RhAg8 (I4/mmm) was studied in PET-OMAD-S (machine-learned potential), where its Hill-averaged shear modulus G_H equals 41.81 GPa, its Young's modulus (Voigt–Reuss–Hill average) equals 112.8 GPa, its elastic stiffness c11 equals 193.4 GPa, its elastic stiffness c12 equals 73.81 GPa, its elastic stiffness c13 equals 108.2 GPa and its elastic stiffness c33 equals 156.5 GPa.
VY2AsO8 (I-4, No. 82) was studied in PBEsol, where its Hill-averaged shear modulus G_H equals 66.08 GPa, its Young's modulus (Voigt–Reuss–Hill average) equals 173.7 GPa, its max. Γ phonon freq. (computed cell) equals 814.6 cm^-1, its ΔH_mix relative to YVO4 (I41/a) and YAsO4 (I41/a) equals -1.687 meV/atom, its Poisson's ratio (Voigt–Reuss–Hill average) equals 0.314 and its longitudinal sound velocity v_l (polycrystalline) equals 6.879 km s⁻¹.
ordered Ba1.5Sr0.5SnO4 (Cm, No. 8) was studied in rigid-ion Morse (force field) (remark: doubtful), where its Hill-averaged shear modulus G_H equals 49.84 GPa, its Young's modulus (Voigt–Reuss–Hill average) equals 128.5 GPa, its max. Γ phonon freq. (computed cell) equals 818.0 cm^-1, its ΔH_mix relative to Sr2SnO4 (Cmce) and Ba2SnO4 (Cmce) equals 5.793 meV/atom, its Poisson's ratio (Voigt–Reuss–Hill average) equals 0.289 and its longitudinal sound velocity v_l (polycrystalline) equals 5.129 km s⁻¹.
TlCsSe2 (I4/mcm, No. 140) was studied in HSE06, where its Hill-averaged shear modulus G_H equals 9.27 GPa, its Young's modulus (Voigt–Reuss–Hill average) equals 23.59 GPa, its elastic stiffness c11 equals 28.97 GPa, its elastic stiffness c12 equals 8.24 GPa, its elastic stiffness c13 equals 5.75 GPa and its elastic stiffness c33 equals 65.55 GPa.
Pb2Li2S3 (C2/m, No. 12) was studied in PET-MAD-S 1.6 (machine-learned potential), where its Hill-averaged shear modulus G_H equals 18.62 GPa, its Young's modulus (Voigt–Reuss–Hill average) equals 45.64 GPa, its max. Γ phonon freq. (computed cell) equals 392.9 cm^-1, its Poisson's ratio (Voigt–Reuss–Hill average) equals 0.225, its longitudinal sound velocity v_l (polycrystalline) equals 3.135 km s⁻¹ and its shear sound speed (polycrystalline) equals 1.867 km s⁻¹.
Within PBEsol, K4Zn2PbSn (Amm2) is found to have a Hill-averaged shear modulus G_H of 8.15 GPa, a Young's modulus (Voigt–Reuss–Hill average) of 20.71 GPa, a Poisson's ratio (Voigt–Reuss–Hill average) of 0.270, a longitudinal sound velocity v_l (polycrystalline) of 2.662 km s⁻¹, a shear sound speed (polycrystalline) of 1.494 km s⁻¹ and a θ_D^el of 151.6 K.
AuLiP2 (C2/m, No. 12) was studied in PBEsol, where its Hill-averaged shear modulus G_H equals 26.67 GPa, its Young's modulus (Voigt–Reuss–Hill average) equals 66.95 GPa, its Poisson's ratio (Voigt–Reuss–Hill average) equals 0.255, its longitudinal sound velocity v_l (polycrystalline) equals 3.677 km s⁻¹, its shear sound speed (polycrystalline) equals 2.108 km s⁻¹ and its θ_D^el equals 264.1 K.
Within PET-OMat-S (machine-learned potential), Au4Pd3Y (Immm, No. 71) is found to have a Hill-averaged shear modulus G_H of 36.34 GPa, a Young's modulus (Voigt–Reuss–Hill average) of 99.62 GPa, a Poisson's ratio (Voigt–Reuss–Hill average) of 0.371, a longitudinal sound velocity v_l (polycrystalline) of 3.557 km s⁻¹, a shear sound speed (polycrystalline) of 1.613 km s⁻¹ and a θ_D^el of 207.5 K.
Within SevenNet-l3i5 (machine-learned potential), PdCo5 (P4/mmm, No. 123) is found to have a Hill-averaged shear modulus G_H of 67.32 GPa, a Young's modulus (Voigt–Reuss–Hill average) of 176.9 GPa, an elastic stiffness c11 of 276.5 GPa, an elastic stiffness c12 of 33.27 GPa, an elastic stiffness c13 of 154.2 GPa and an elastic stiffness c33 of 223.8 GPa.
Within MACE-MPA-0 (machine-learned potential), ordered Rh7Si0.5Ge0.5 (Fmm2, No. 42) is found to have a Hill-averaged shear modulus G_H of 82.40 GPa, a Young's modulus (Voigt–Reuss–Hill average) of 224.2 GPa, a max. Γ phonon freq. (computed cell) of 225.3 cm^-1, a ΔH_mix relative to Rh7Ge (Pmm2) and Rh7Si (Pmm2) of -0.040 meV/atom, a Poisson's ratio (Voigt–Reuss–Hill average) of 0.360 and a longitudinal sound velocity v_l (polycrystalline) of 5.746 km s⁻¹.
Ag2YMg (P4/mmm, No. 123) was studied in MACE-MPA-0 (machine-learned potential), where its Hill-averaged shear modulus G_H equals 23.38 GPa, its Young's modulus (Voigt–Reuss–Hill average) equals 61.05 GPa, its elastic stiffness c11 equals 74.99 GPa, its elastic stiffness c12 equals 44.47 GPa, its elastic stiffness c13 equals 41.09 GPa and its elastic stiffness c33 equals 68.79 GPa.
In4ZrSc5 (P4/mmm, No. 123) was studied in MACE-MPA-0 (machine-learned potential) (remark: doubtful: it relaxed to a cell whose proportions differ from the given one's by over 8%), where its Hill-averaged shear modulus G_H equals 35.86 GPa, its Young's modulus (Voigt–Reuss–Hill average) equals 90.77 GPa, its elastic stiffness c11 equals 112.3 GPa, its elastic stiffness c12 equals 21.91 GPa, its elastic stiffness c13 equals 57.41 GPa and its elastic stiffness c33 equals 84.09 GPa.
Within PET-MAD-S 1.6 (machine-learned potential), Ag5AuCu10 (Immm) is found to have a Hill-averaged shear modulus G_H of 41.92 GPa, a Young's modulus (Voigt–Reuss–Hill average) of 112.6 GPa, a max. Γ phonon freq. (computed cell) of 207.4 cm^-1, a ΔH_mix relative to Au3Cu5 (Cmmm) and Ag3Cu5 (Cmmm) of 1.253 meV/atom, a Poisson's ratio (Voigt–Reuss–Hill average) of 0.343 and a longitudinal sound velocity v_l (polycrystalline) of 4.114 km s⁻¹.
Within PET-OMAD-S (machine-learned potential), La3Cs3TeS5 (Cm, No. 8) is found to have a Hill-averaged shear modulus G_H of 14.53 GPa, a Young's modulus (Voigt–Reuss–Hill average) of 37.92 GPa, a max. Γ phonon freq. (computed cell) of 212.2 cm^-1, a ΔH_mix relative to CsLaS2 (R-3m) and CsLaTe2 (R-3m) of -0.067 meV/atom, a Poisson's ratio (Voigt–Reuss–Hill average) of 0.305 and a longitudinal sound velocity v_l (polycrystalline) of 3.348 km s⁻¹.
Within MACE-MPA-0 (machine-learned potential), MnAg2SbSe4 (Pmn2_1, No. 31) is found to have a Hill-averaged shear modulus G_H of 5.42 GPa, a Young's modulus (Voigt–Reuss–Hill average) of 15.56 GPa and a Poisson's ratio (Voigt–Reuss–Hill average) of 0.435.
Within SevenNet-l3i5 (machine-learned potential), ZnPdHo2 (P4/mmm, No. 123) is found to have a Hill-averaged shear modulus G_H of 19.09 GPa, a Young's modulus (Voigt–Reuss–Hill average) of 53.02 GPa, an elastic stiffness c11 of 111.1 GPa, an elastic stiffness c12 of 66.01 GPa, an elastic stiffness c13 of 65.18 GPa and an elastic stiffness c33 of 100.4 GPa.
Within PET-OMAD-S (machine-learned potential), SrMgAu2Zn2 (P-3m1) is found to have a Hill-averaged shear modulus G_H of 27.05 GPa, a Young's modulus (Voigt–Reuss–Hill average) of 70.96 GPa, an elastic stiffness c11 of 127.9 GPa, an elastic stiffness c12 of 68.46 GPa, an elastic stiffness c13 of 33.10 GPa and an elastic stiffness c33 of 75.68 GPa.
Co3Fe2Sb4 (Cm, No. 8) was studied in SevenNet-l3i5 (machine-learned potential), where its Hill-averaged shear modulus G_H equals 29.13 GPa, its Young's modulus (Voigt–Reuss–Hill average) equals 78.16 GPa, its max. Γ phonon freq. (computed cell) equals 236.2 cm^-1, its Poisson's ratio (Voigt–Reuss–Hill average) equals 0.342, its longitudinal sound velocity v_l (polycrystalline) equals 3.776 km s⁻¹ and its shear sound speed (polycrystalline) equals 1.852 km s⁻¹.
Y2S2Te (Immm, No. 71) was studied in HSE12, where its Hill-averaged shear modulus G_H equals 24.43 GPa, its Young's modulus (Voigt–Reuss–Hill average) equals 63.25 GPa, its Poisson's ratio (Voigt–Reuss–Hill average) equals 0.294, its longitudinal sound velocity v_l (polycrystalline) equals 4.539 km s⁻¹, its shear sound speed (polycrystalline) equals 2.450 km s⁻¹ and its θ_D^el equals 261.6 K.
Within Stillinger-Weber (force field), ordered Hg0.5Zn0.5Te (P3m1, No. 156) is found to have a Hill-averaged shear modulus G_H of 17.11 GPa, a Young's modulus (Voigt–Reuss–Hill average) of 45.87 GPa, an elastic stiffness c11 of 77.75 GPa, an elastic stiffness c12 of 38.60 GPa, an elastic stiffness c13 of 32.91 GPa and an elastic stiffness c33 of 69.36 GPa.
Within MACE-MPA-0 (machine-learned potential), V2Pt3Zn (P4/mmm) is found to have a Hill-averaged shear modulus G_H of 96.37 GPa, a Young's modulus (Voigt–Reuss–Hill average) of 250.6 GPa, an elastic stiffness c11 of 385.9 GPa, an elastic stiffness c12 of 106.0 GPa, an elastic stiffness c13 of 152.7 GPa and an elastic stiffness c33 of 289.6 GPa.
InPt2Hf2Sb (I-42d, No. 122) was studied in PET-OMat-S (machine-learned potential), where its Hill-averaged shear modulus G_H equals 62.10 GPa, its Young's modulus (Voigt–Reuss–Hill average) equals 160.5 GPa, its elastic stiffness c11 equals 201.1 GPa, its elastic stiffness c12 equals 94.47 GPa, its elastic stiffness c13 equals 92.85 GPa and its elastic stiffness c33 equals 196.7 GPa.
Within PBEsol, ordered Ga0.5Al0.5Bi (I-42d, No. 122) is found to have a Hill-averaged shear modulus G_H of 21.28 GPa, a Young's modulus (Voigt–Reuss–Hill average) of 54.72 GPa, an elastic stiffness c11 of 62.36 GPa, an elastic stiffness c12 of 32.51 GPa, an elastic stiffness c13 of 32.75 GPa and an elastic stiffness c33 of 61.76 GPa.
Zn3Se2Te (P6_3mc, No. 186) was studied in PBEsol, where its Hill-averaged shear modulus G_H equals 26.04 GPa, its Young's modulus (Voigt–Reuss–Hill average) equals 68.05 GPa, its elastic stiffness c11 equals 94.98 GPa and its elastic stiffness c12 equals 43.55 GPa.
Within PET-OMat-S (machine-learned potential), Ni2Zr3Sc2 (C2/m, No. 12) is found to have a Hill-averaged shear modulus G_H of 26.52 GPa, a Young's modulus (Voigt–Reuss–Hill average) of 72.13 GPa, a Poisson's ratio (Voigt–Reuss–Hill average) of 0.360, a longitudinal sound velocity v_l (polycrystalline) of 4.584 km s⁻¹, a shear sound speed (polycrystalline) of 2.145 km s⁻¹ and a θ_D^el of 265.8 K.
Within SevenNet-l3i5 (machine-learned potential), Ni2AlSi3 (C2221) is found to have a Hill-averaged shear modulus G_H of 40.14 GPa, a Young's modulus (Voigt–Reuss–Hill average) of 110.1 GPa, a max. Γ phonon freq. (computed cell) of 357.6 cm^-1, a Poisson's ratio (Voigt–Reuss–Hill average) of 0.372, a longitudinal sound velocity v_l (polycrystalline) of 6.419 km s⁻¹ and a shear sound speed (polycrystalline) of 2.901 km s⁻¹.
AgBO2 (I-42d, No. 122) was studied in SevenNet-l3i5 (machine-learned potential), where its Hill-averaged shear modulus G_H equals 75.77 GPa, its Young's modulus (Voigt–Reuss–Hill average) equals 202.6 GPa, its elastic stiffness c11 equals 327.7 GPa, its elastic stiffness c12 equals 138.4 GPa, its elastic stiffness c13 equals 166.3 GPa and its elastic stiffness c33 equals 269.7 GPa.
Within HSE06, PdRb2Cl3I (Amm2, No. 38) is found to have a Hill-averaged shear modulus G_H of 6.08 GPa, a Young's modulus (Voigt–Reuss–Hill average) of 15.26 GPa, a Poisson's ratio (Voigt–Reuss–Hill average) of 0.256, a longitudinal sound velocity v_l (polycrystalline) of 2.356 km s⁻¹, a shear sound speed (polycrystalline) of 1.350 km s⁻¹ and a θ_D^el of 134.8 K.
Within PET-MAD-S 1.6 (machine-learned potential), Ag2SbS3 (Imm2, No. 44) is found to have a Hill-averaged shear modulus G_H of 13.57 GPa, a Young's modulus (Voigt–Reuss–Hill average) of 36.96 GPa, a Poisson's ratio (Voigt–Reuss–Hill average) of 0.362, a longitudinal sound velocity v_l (polycrystalline) of 3.537 km s⁻¹, a shear sound speed (polycrystalline) of 1.647 km s⁻¹ and a θ_D^el of 191.4 K.
Ca4H2F2Br3Cl (Fmm2, No. 42) was studied in SevenNet-0+D3(BJ) (machine-learned potential) (remark: doubtful: it relaxed to a cell whose proportions differ from the given one's by over 8%), where its Hill-averaged shear modulus G_H equals 17.80 GPa, its Young's modulus (Voigt–Reuss–Hill average) equals 45.50 GPa, its max. Γ phonon freq. (computed cell) equals 1084 cm^-1, its ΔH_mix relative to Ca2HFBr2 (P-4m2) and Ca2HFCl2 (P-4m2) equals 6.912 meV/atom and its Poisson's ratio (Voigt–Reuss–Hill average) equals 0.278.
Ni2PdCo2 (R3m, No. 160) was studied in SevenNet-l3i5 (machine-learned potential), where its Hill-averaged shear modulus G_H equals 77.74 GPa, its Young's modulus (Voigt–Reuss–Hill average) equals 205.4 GPa, its elastic stiffness c11 equals 327.1 GPa, its elastic stiffness c12 equals 143.5 GPa, its elastic stiffness c13 equals 114.2 GPa and its elastic stiffness c33 equals 324.3 GPa.
Hg3SSe2 (Cc, No. 9) was studied in Stillinger-Weber (force field), where its Hill-averaged shear modulus G_H equals 20.43 GPa, its Young's modulus (Voigt–Reuss–Hill average) equals 54.72 GPa, its Poisson's ratio (Voigt–Reuss–Hill average) equals 0.339, its longitudinal sound velocity v_l (polycrystalline) equals 3.221 km s⁻¹, its shear sound speed (polycrystalline) equals 1.589 km s⁻¹ and its θ_D^el equals 176.9 K.